crystal	symmetry	case	functional	remark	result
gaseous Cl2O	-	name: dichlorine monoxide	PBE0-D3(BJ)//ωB97X-D3(BJ)	-	adiabatic ionization potential 10.59 eV
Ta at the coincidence interface of Mo(110) with N-terminated wurtzite AlN(000-1)	-	one solute atom per 0.84 nm², matched at 6:5 surface cells, rotated by 19.5°, AlN strained by 1.4% and -0.6%	PBEsol	the same calculation in r2SCAN missed its lab check; an idealized interface, with no sites tried inside the AlN	solute-induced change in the work of separation per solute atom in the Rice-Wang model, solute on the Mo side after fracture (negative = embrittling) 0.18 eV
Cl-covered Ge(111)	-	reaction GeH2(g) + Cl* → GeH2Cl* (insertion in a surface bond) at a surface Ge atom, 1.25 nm² cell	transition-state theory on rev-vdW-DF2//r2SCAN+rVV10	not checked against measurements; other bonds change too; the saddle may be that of another motion	log10 of the gas-surface reaction rate in s⁻¹ per free site at a reactant gas pressure of 1 Torr and 300 °C 4.7; log10 of the gas-surface reaction rate in s⁻¹ per free site at a reactant gas pressure of 1 Torr and 400 °C 4.2; log10 of the gas-surface reaction rate in s⁻¹ per free site at a reactant gas pressure of 1 Torr and 500 °C 3.8; log10[k(300 °C)/s⁻¹], starting from the adsorbed state 8.9; log10[k(400 °C)/s⁻¹], starting from the adsorbed state 9.5; log10[k(500 °C)/s⁻¹], starting from the adsorbed state 9.9
N on O's site in amorphous InGaZnO4 of low density (5.24 g/cm³)	-	at an O site originally bonded to Ga at 1.80 Å, Ga at 1.87 Å, Zn at 1.95 Å	HISS	a learned potential made the glass; not checked against measurements, and a related check on crystals missed; a single hole may be bound too weakly; one site in one model	(+/0) level's depth below the conduction band minimum 2.06 eV; (0/-) level's depth below the conduction band minimum 0.77 eV; (+/0) level relative to the valence band maximum 1.16 eV; (0/-) level relative to the valence band maximum 2.45 eV
amorphous SiO2 with 4.1 OH per nm²	-	Mo(CO)6 adsorbed on a full inhibitor layer of 2,2,6,6-tetramethyl-3,5-heptanedione (enol) (bound by Hthd + OH* → C11H19O2* + H2O; 1.4 per nm²), 1.45 nm² cell, gas at 10 Pa	transition-state theory on rev-vdW-DF2//r2SCAN+rVV10	not checked against measurements; one patch of a glass that a learned potential made; the reference layer relaxed to a lower form; the slab has a lower form; with estimated vibrations	log10 θ_eq of the intact molecule at 250 °C, neglecting reactions -9.1
Mo/N-terminated β-Mo2N(001) with adsorbed MoO(OH)N	-	-	rev-vdW-DF2	-	sum of net atomic Bader charges over the adsorbate -1.09 e; adsorbate-induced work function change, one adsorbate per 1.08 nm² 0.44 eV; maximum harmonic vibrational wavenumber of the adsorbate 3691 cm^-1
gas-phase dissociative ionization e⁻ + Mo(EtCp)2H → Mo(EtCp)2 + H⁺ + 2 e⁻	-	-	B2GP-PLYP-D3(BJ)//ωB97X-D3(BJ)	not checked against measurements	thermodynamic energy threshold E_thr at 0 K 16.30 eV
hydroxylated m-ZrO2(-111), bridging OH coverage 4.5 nm⁻²	-	reaction O-H* + Hf(NEtMe)4 → O-Hf(NEtMe)3* + HNEtMe (Hf(NEtMe)4 = tetrakis(ethylmethylamido)hafnium), 1.33 nm² periodic slab, gas held at 10 Pa	transition-state theory on rev-vdW-DF2//r2SCAN+rVV10	this method missed its lab check on sticking probabilities; includes a rearrangement of the surface; with estimated vibrations	log₁₀ of the net reaction rate per surface site (s⁻¹) at 150 °C, side reactions ignored 4.1; log₁₀ of the net reaction rate per surface site (s⁻¹) at 250 °C, side reactions ignored 4.0; log₁₀ of the net reaction rate per surface site (s⁻¹) at 350 °C, side reactions ignored 3.5; log₁₀ of the net reaction rate per surface site (s⁻¹) at 450 °C, side reactions ignored 2.3
clean W(110) surface	-	C atom (in C2H6N; bonded to 3 H and N; one of 2 alike) of the adsorbed product of the step Ti(NMe2)4 → Ti(NMe2)3* + NMe2*, θ = 0.88 nm⁻²	PBEsol ΔSCF on r2SCAN+rVV10 geometries	not checked against measurements; the product may have lower forms	XPS chemical shift of C 1s relative to carbon bonded to 3 H and N in gaseous tetrakis(dimethylamido)titanium, corrected by adding the adsorbate-free substrate's work function -0.65 eV
cyclo[CCH(O)CHCH2CHCH]_ad + O_ad → cyclo[CCH(O)CHCHCHCH]_ad + OH_ad on the (211) surface of Ir	-	-	rev-vdW-DF2	-	C-H bond length in the transition state (breaking bond) 1.44 Å; H-O bond length in the transition state (forming bond) 1.18 Å; transition-state imaginary-mode wavenumber with immobile slab atoms, sign dropped 1493 cm^-1; net charge on the adsorbate at the saddle point (Bader partitioning) -1.28 e; ZPE correction to the forward barrier -0.16 eV
NH3 on the bare ZrN(100) surface	-	molecularly adsorbed at 0.73 per nm²	rev-vdW-DF2	the same calculation in r2SCAN+rVV10 missed its lab check; the program warned about an electronic state	adsorption energy (negative if bound) -0.95 eV
ScAg2	I4/mmm, tetragonal	relaxed using the r2SCAN functional	LAK + Boltzmann transport with a constant mean free path	not checked against measurements	transverse ordinary magnetoresistance Δρ/ρ_0 (three-axis mean, B × mean free path = 100 T·nm) 0.40 %; transverse ordinary magnetoresistance Δρ/ρ_0 (three-axis mean, B × mean free path = 1000 T·nm) 17 %; orbital Δρ/ρ (B ∥ I, three-axis average, Bℓ = 100 T nm) 0.22 %; orbital Δρ/ρ (B ∥ I, three-axis average, Bℓ = 1000 T nm) 9.9 %
freestanding (001)-oriented nonpolar Pbcn HfO2 thin film with a thickness of 4 cation layers	-	indexed with a = 4.9 Å, b = 5.7 Å, c = 5.2 Å, no adsorbates	r2SCAN+rVV10	not checked against measurements	mean bond length in cation plane 1 from each surface, averaged over both sides 2.018 Å; mean bond length in cation plane 2 from each surface, averaged over both sides 2.077 Å
amorphous In-Ga-Zn oxide (In:Ga:Zn = 4:2:3)	-	Zn atom (bonded to 4 O at 1.91 to 2.08 Å), defect-free, quenched sample 5	r2SCAN with semicore states	such values missed their lab check; a learned potential made the glass	electric quadrupole interaction constant C_Q(⁶⁷Zn) -20.0 MHz
the aqueous cleavage of the Si-O bond of Si(OSiH3)(OH)2-OSiH3 (a cluster model of SiO2) by HF2⁻	-	3 further explicit waters, etchant at 1 mol/L, associative path	LC-ωPBE-D3(BJ)/SMD//B3LYP-D4	this method missed its lab check	ΔG‡ at 25 °C (maximum rise in G from the reactants or any prior minimum) 54.9 kJ mol⁻¹; log10 of the Eyring rate constant per bond (s⁻¹) at 25 °C and 1 M etchant 3.2
the transition state of the gas-phase silylation TaF5 + Si2H6 → Ta(SiH3)F4 + SiH3F	-	singlet path	ωB97X-D3(BJ)	-	Ta···F separation in the bond undergoing cleavage 2.19 Å; Mayer bond order of the scissile tantalum–fluorine bond 0.33; interatomic distance of the Si–Si bond undergoing cleavage 2.57 Å; Mayer bond order of the breaking Si-Si bond 0.55; Ta-Si distance (forming bond) 2.62 Å; Mayer bond order (MBO) of the Ta–Si bond being formed 0.67